DFT results

Formula & Space group & Method & Remark & Result \\
\hline
Ba$_2$SnS$_4$ & #14 & r2SCAN+rVV10 & - & mean Bader basin volume (Ba) 27.2 Å³; mean Bader basin volume (Sn) 17.8 Å³; mean Bader basin volume (S) 32.1 Å³ \\
Mg2Ga4Al & I4/mmm & r2SCAN & - & plasma frequency 5.00 eV; rms Fermi velocity 8.89 ×10⁵ m/s; resistivity times mean free path 18.6 ×10⁻¹⁶ Ω m²; lowest plasma frequency 3.97 eV; highest plasma frequency 5.44 eV; resistivity times mean free path along best axis 16.1 ×10⁻¹⁶ Ω m² \\
Pd4Au5Bi & C2/m & r2SCAN & - & field gradient Vzz (Bi) 63.3 ×10²¹ V/m²; field gradient's asymmetry (Bi) 0.09; quadrupole coupling size (Bi) 646 MHz; highest NQR line (Bi) 108 MHz \\
Mg$_4$Ag & #87 & r2SCAN & - & reflectance (450 nm) 89 %; reflectance (550 nm) 87 %; reflectance (633 nm) 86 %; reflectance (650 nm) 86 % \\
CrPTe & #198 & r2SCAN & - & field gradient Vzz (Te) 41.0 ×10²¹ V/m²; field gradient's asymmetry (Te) 0.00 \\
ordered Ba$_{0.5}$Sr$_{0.5}$BiO$_3$ & #4 & r2SCAN & - & mean Bader charge (Ba) 1.59 e; mean Bader charge (Sr) 1.64 e; mean Bader charge (Bi) 2.24 e; mean Bader charge (O) -1.29 e \\
Hf$_5$Rh$_6$Pd & #71 & r2SCAN & - & permittivity at 633 nm (ε1) 3.0; permittivity at 633 nm (ε2) 16 \\
RbYb(SO$_4$)$_2$ & #13 & r2SCAN & - & electron density of states mass 22 m_e; effective density of conduction states at 300 K 2.7e+21 per cm³; distance to the next conduction band of its spin 0.00 eV; hole mass 19 m_e; hole density of states mass 8.6 m_e; effective density of valence states at 300 K 6.3e+20 per cm³ \\
ordered Ba$_{1.5}$Sr$_{0.5}$Si & #26 & r2SCAN & - & mean Bader charge (Ba) 1.07 e; mean Bader charge (Sr) 1.29 e; mean Bader charge (Si) -2.25 e \\
CaLaPd$_4$Al$_2$ & #187 & r2SCAN & - & quadrupole coupling size (La) 63.4 MHz; highest NQR line (La) 13.6 MHz; field gradient Vzz (Al) 3.49 ×10²¹ V/m²; field gradient's asymmetry (Al) 0.00; quadrupole coupling size (Al) 12.4 MHz; highest NQR line (Al) 3.71 MHz \\
NaFeAmWO$_6$ & #4 & r2SCAN+U & - & magnetisation 0.19 T \\
Ag$_5$SbS$_4$Br$_2$ & #38 & r2SCAN & - & electron mass (along b) 0.19 m_e; electron mass (along c) 0.28 m_e; electron mass (along a) 0.29 m_e \\
K2CaThTe4 & P2/m & r2SCAN+rVV10 shifted to the HSE06 gap & - & refractive index at long wavelengths 2.43; electronic permittivity 5.90; refractive index at 589 nm 2.71; birefringence at long wavelengths 0.150; birefringence at 589 nm 0.256; onset of direct absorption at 1 per μm 2.67 eV \\
RuAlSi & #2 & r2SCAN & - & field gradient Vzz (Ru) 5.09 ×10²¹ V/m²; field gradient's asymmetry (Ru) 0.29; quadrupole coupling size (Ru) 56.6 MHz; highest NQR line (Ru) 16.7 MHz; field gradient Vzz (Al) 1.62 ×10²¹ V/m²; field gradient's asymmetry (Al) 0.87 \\
K3LiPa2S6 & C2/m & r2SCAN+rVV10 & - & energy of formation -1.78 eV per atom \\
Ba2PN3 & P-1 & r2SCAN & - & bulk modulus 81 GPa \\
MgCo4O8 & R3m & HSE06 & - & calculated least direct gap 1.92 eV \\
Pt$_6$Zn$_5$Al & #71 & r2SCAN & - & mean Bader charge (Pt) -0.91 e; mean Bader charge (Zn) 0.66 e; mean Bader charge (Al) 2.19 e \\
Dy$_2$FeC$_4$ & #72 & r2SCAN & - & mean Bader basin volume (Dy) 14.7 Å³; mean Bader basin volume (Fe) 11.3 Å³; mean Bader basin volume (C) 12.2 Å³ \\
Sc$_2$Pd$_3$Sn$_2$ & #160 & r2SCAN & - & electrons per atom (filled shells, Sn 5p) 3.1; band centre from the Fermi level (filled shells, Sn 5p) -2.88 eV \\
Ga$_2$SnTe$_4$ & #66 & HSE06 & - & calculated band gap 1.14 eV \\
Ag$_5$In & #12 & r2SCAN & - & nearest neighbours (Ag–Ag) 2.92 Å; nearest neighbours (Ag–In) 2.93 Å \\
Y$_2$Pt$_4$ZnSi$_3$ & #115 & r2SCAN & - & field gradient Vzz (Y) 3.56 ×10²¹ V/m²; field gradient's asymmetry (Y) 0.31; field gradient Vzz (Zn) -1.44 ×10²¹ V/m²; field gradient's asymmetry (Zn) 0.00; quadrupole coupling size (Zn) 4.24 MHz; highest NQR line (Zn) 1.27 MHz \\
CaAgSb & #189 & r2SCAN & - & field gradient Vzz (Ca) 1.07 ×10²¹ V/m²; field gradient's asymmetry (Ca) 0.15; quadrupole coupling size (Ca) 1.05 MHz; highest NQR line (Ca) 0.225 MHz; field gradient Vzz (Ag) 1.75 ×10²¹ V/m²; field gradient's asymmetry (Ag) 0.03 \\
IrBiSb & #14 & r2SCAN & - & energy above hull 0.0 meV/atom; cohesive energy 4.25 eV/atom; density 12.19 g/cm³; formation energy with spin-orbit coupling -0.213 eV/atom \\
TlAgHg2Cl8 & P-1 & r2SCAN+rVV10 & - & nearest neighbours (Hg–Cl) 2.38 Å; nearest neighbours (Tl–Cl) 2.54 Å; nearest neighbours (Ag–Cl) 2.64 Å \\
Rh$_4$Zn$_2$GaSn & #123 & r2SCAN & - & mean interband ε2 from 800 to 2500 nm 19 \\
Nb$_6$V$_2$W & #2 & r2SCAN & - & volume 16.9 Å³ per atom \\
Mg$_6$MnN$_5$ & #193 & r2SCAN & elastically unstable & density 3.07 g/cm³ \\
CsK$_2$NpCl$_6$ & #14 & r2SCAN+U & - & quadrupole coupling size (K) 1.78 MHz; highest NQR line (K) 1.02 MHz \\
C$_{13}$H$_{12}$CuN$_2$O$_8$ & #2 & r2SCAN+rVV10 & - & field gradient Vzz (Cu) -11.8 ×10²¹ V/m²; field gradient's asymmetry (Cu) 0.74; quadrupole coupling size (Cu) 62.8 MHz; highest NQR line (Cu) 34.1 MHz \\
Sc$_3$HfRh$_4$ & #166 & r2SCAN & - & field gradient Vzz (Hf) -0.42 ×10²¹ V/m²; field gradient's asymmetry (Hf) 0.00; quadrupole coupling size (Hf) 34.3 MHz; highest NQR line (Hf) 7.34 MHz \\